First-principles data

When NaPuO<sub>2</sub> in C2/c, monoclinic is calculated with r²SCAN+U, the other spins edge below the valence band top is 3.10 eV and the other spins edge above the conduction band bottom is 0.41 eV. We ran r²SCAN+rVV10 on LiN<sub>3</sub>O<sub>4</sub>·2H<sub>2</sub>O in C2/c, monoclinic and found that its mean electron effective mass is 20.00 electron masses. When RbBa<sub>2</sub>V<sub>2</sub>F<sub>11</sub> in I4/mmm, tetragonal is calculated with HSE06, the calculated band gap is 3.56 eV. When TaCu3Po4 in P-43m is calculated with r²SCAN+rVV10, the energy above hull is 14 meV/atom, the cohesive energy is 3.85 eV/atom, the density is 9.14 g/cm³ and the formation energy with spin-orbit coupling is 0.049 eV/atom. When Ca<sub>3</sub>Au<sub>8</sub>Sb<sub>3</sub> in C2/m, monoclinic is calculated with r2SCAN, the electrons per atom (filled shells, Au 5d) is 9.8, the band centre from the Fermi level (filled shells, Au 5d) is -4.65 eV, the electrons per atom (filled shells, Sb 5s) is 1.8, the band centre from the Fermi level (filled shells, Sb 5s) is -9.77 eV, the electrons per atom (filled shells, Sb 5p) is 4.0 and the band centre from the Fermi level (filled shells, Sb 5p) is -3.60 eV. When CaCuIn<sub>2</sub> in Cmcm, orthorhombic is calculated with r2SCAN, the reflectance (450 nm) is 59 %, the reflectance (550 nm) is 61 %, the reflectance (633 nm) is 56 % and the reflectance (650 nm) is 56 %. We ran r2SCAN on HfZrP in Pnma, orthorhombic and found that its permittivity at 633 nm (ε1) is 2.8 and its permittivity at 633 nm (ε2) is 21. When CuSnGeTe3 in P21/m is calculated with r²SCAN+rVV10, the formation energy is -0.08 eV per atom. When Ho<sub>2</sub>SiO<sub>4</sub>Se in Pbcm, orthorhombic is calculated with r2SCAN, the electron mass (along a) is 1.3 m_e, the electron mass (along c) is 1.4 m_e and the electron mass (along b) is 2.0 m_e. When KSb2Cl7 in P-1 is calculated with r²SCAN+rVV10, the mean electron effective mass is 1.60 electron masses. We ran r2SCAN on Ca<sub>3</sub>Pd<sub>4</sub>Ge<sub>2</sub> in C2/m, monoclinic and found that its formation energy is -0.75 eV per atom. When Y<sub>3</sub>Sb<sub>2</sub>As in P-3m1, trigonal is calculated with r²SCAN+rVV10, the volume is 27.8 Å³ per atom. When CeMoO<sub>4</sub>Br in Pc, monoclinic is calculated with r²SCAN+U, the electrons per atom (filled shells, Ce 5d) is 1.1, the band centre from the valence band top (filled shells, Ce 5d) is -4.41 eV, the electrons per atom (filled shells, Ce 4f) is 1.2, the band centre from the valence band top (filled shells, Ce 4f) is -0.25 eV, the electrons per atom (filled shells, Mo 4d) is 3.3 and the band centre from the valence band top (filled shells, Mo 4d) is -6.11 eV. We ran r2SCAN on Sr<sub>3</sub>HfGe<sub>2</sub>O<sub>9</sub> in P-3m1, trigonal and found that its elastic constant (C11) is 349 GPa, its elastic constant (C12) is 106 GPa, its elastic constant (C13) is 100 GPa, its elastic constant (C33) is 343 GPa, its elastic constant (C44) is 117 GPa and its elastic constant (C14) is 9.7 GPa. When double perovskite Cs<sub>2</sub>NaScF<sub>6</sub> is calculated with r2SCAN, the mean Bader charge (Cs) is 0.91 e, the mean Bader charge (Na) is 0.91 e, the mean Bader charge (Sc) is 2.23 e and the mean Bader charge (F) is -0.83 e. When Sc2Ni7 in P63/mmc is calculated with r2SCAN, the bulk modulus is 170 GPa. When NbW<sub>3</sub>Be<sub>8</sub> in P3m1, trigonal is calculated with r2SCAN, the calculated band gap is 0.00 eV. We ran r2SCAN on Hf<sub>5</sub>RuRh<sub>4</sub> in P4/mmm, tetragonal and found that its absorption of a small sphere in water (400 to 700 nm) is 19 μm²/μm³ and its absorption of a small sphere in water (700 to 1350 nm) is 7.0 μm²/μm³. We ran r2SCAN on TaRh<sub>6</sub>In<sub>5</sub> in Cmmm, orthorhombic (remark: metallic, and in good metals electrons carry most of the heat) and found that its bulk over shear modulus is 2.57, its longitudinal sound speed is 4.82 km/s, its transverse sound speed is 2.44 km/s, its mean sound speed is 2.74 km/s, its Debye temperature is 321 K and its minimum lattice thermal conductivity is 0.84 W/(m K). When MgRhP in Pnma, orthorhombic is calculated with r2SCAN, the interband ε2 (3 eV) is 9.6 and the interband ε2 (5 eV) is 8.2. We ran r2SCAN on BaPdUO<sub>6</sub> in P-31c, trigonal and found that its electron density of states mass is 11 m_e, its effective density of conduction states at 300 K is 9.4e+20 per cm³, its distance to the next conduction band is 0.00 eV, its hole mass is 1.8 m_e, its hole density of states mass is 2.9 m_e and its effective density of valence states at 300 K is 1.2e+20 per cm³. When La<sub>2</sub>PS in Pmmn, orthorhombic is calculated with r²SCAN+rVV10, the permittivity at 633 nm (ε1) is 4.6 and the permittivity at 633 nm (ε2) is 1.2. When V4C3 in R-3m is calculated with r2SCAN, the volume is 9.7 Å³ per atom. When YbNi<sub>2</sub>H<sub>6</sub> in P6/mmm, hexagonal is calculated with r2SCAN, the mean Bader charge (Yb) is 1.69 e, the mean Bader charge (Ni) is 0.25 e and the mean Bader charge (H) is -0.36 e.